Computed values

H_i in a-In-Sn-O (In:Sn = 9:1), 153-atom supercell, sample 5 by HISS (remark: a learned potential made the glass; the activation energy is too high, to judge by measurements) => long-range migration barrier from the deepest site (charge +1) 1.09 eV